Calculated properties

Q: What does r²SCAN give for hexagonal Fe₄Ru₃Pd [P6̄m2]?
A: The G is 88 GPa and the elastic modulus is 229 GPa.

Task: estimate the r²SCAN result for rhombohedral ZnIn₂GeN₄ [R3m].
Answer: mass per unit volume 7.21 g/cm³, decomposition energy (negative if stable) 231 meV per atom, atomisation energy per atom 3.65 eV/atom and electronic DOS g(E_F) 0.04 per eV per atom

Q: What does r²SCAN give for orthorhombic Sc₄Ni₂In₃Si [Pmm2]?
A: The atomic volume is 19 Å^3/atom.

Q: What does r2SCAN+U give for monoclinic NiMn₄O₈ [C2/m] (remark: not an altermagnet)?
A: The current spin polarization along the optimal direction is 0.00 %, the largest altermagnetic band splitting is 0.00 eV and the mean altermagnetic band splitting is 0.000 eV.

Task: estimate the r2SCAN+U+rVV10 result for rhombohedral NiCoO₃ [R3̄].
Answer: highest magnetic moment on any atom 1.32 Bohr magnetons, magnetization 0.27 T, magnitude of the spin polarization at the Fermi level 100 % and ferromagnetic stabilization energy relative to the lowest competing magnetic order 51.8 meV per magnetic atom

Q: What does r2SCAN+U give for monoclinic Fe₂MoO₅ [P2₁/m]?
A: The highest magnetic moment on any atom is 3.63 Bohr magnetons, the magnetization is 0.00 T and the ferromagnetic stabilization energy relative to the lowest competing magnetic order is -221 meV per magnetic atom.

Q: What does HSE06 give for monoclinic ordered Cs₀.₂₅Na₁.₇₅S₅ [P2₁/c]?
A: The magnetic moment per atom is 0.0 μ_B/atom.

Task: estimate the LAK result for monoclinic LiCaP [Pm].
Answer: formation enthalpy -1.1 eV/atom

Task: estimate the r2SCAN+U result for monoclinic copper titanate [Cc].
Answer: G 62 GPa and elastic modulus 164 GPa

Task: estimate the r2SCAN+U+rVV10 result for tetragonal CoSnF₇ [P4₂/mmc].
Answer: formation enthalpy -2.3 eV/atom

Task: estimate the r²SCAN result for a tetragonal Zr₂IrPd₅(001) slab [P4/mmm].
Answer: surface energy σ 2.1 J/m²

Task: estimate the r2SCANh result for monoclinic Be₄Ga₂Ge₃SiN₁₀ [C2].
Answer: formation enthalpy -0.9 eV/atom

Q: What does r2SCAN+rVV10 give for hexagonal TlAgCd₂Te₃ [P6₃/mmc]?
A: The mass per unit volume is 6.73 g/cm³, the decomposition energy (negative if stable) is 75 meV per atom, the atomisation energy per atom is 2.57 eV/atom and the electronic DOS g(E_F) is 0.02 per eV per atom.

Q: What does r2SCAN+U give for triclinic Mn₂CrWO₆ [P1]?
A: The mass per unit volume is 6.55 g/cm³ and the decomposition energy (negative if stable) is 66 meV per atom.

Q: What does r²SCAN give for BaNi3Se4 [P21/c]?
A: The magnetic moment per atom is 0.0 μ_B/atom.

Q: What does r²SCAN give for trigonal Zn₃InAlN₄ [P3m1]?
A: The mass per unit volume is 6.28 g/cm³, the decomposition energy (negative if stable) is 85 meV per atom and the atomisation energy per atom is 3.60 eV/atom.